Simulation summary

[r2SCAN, from the Fermi surface] CsIr2P2 (I4/mmm): direction-averaged plasma frequency = 3.42 eV
[PBEsol, from the Fermi surface] Sc4Ta3N5 (P-3m1): direction-averaged plasma frequency = 2.86 eV
[r2SCAN, from the Fermi surface] SrNi5 (P6/mmm): direction-averaged plasma frequency = 4.13 eV
[r2SCAN+rVV10, from the Fermi surface] RbLuAgTe4 (P4/nmm): direction-averaged plasma frequency = 4.66 eV
[r2SCAN, from the Fermi surface] Hg9Te (P21): direction-averaged plasma frequency = 2.33 eV
[r2SCAN, from the Fermi surface] Mo2NiRuP2 (P-62m): direction-averaged plasma frequency = 1.44 eV
[r2SCAN, from the Fermi surface] VFe4Al8 (I4/mmm): direction-averaged plasma frequency = 3.46 eV
[r2SCAN, from the Fermi surface] Ba4Cu2S3 (P-3m1): direction-averaged plasma frequency = 0.93 eV
[r2SCAN, from the Fermi surface] La3Sn2Si (C2/m): direction-averaged plasma frequency = 1.91 eV
[r2SCAN+rVV10, from the Fermi surface] La2PoI2 (R-3m): direction-averaged plasma frequency = 2.80 eV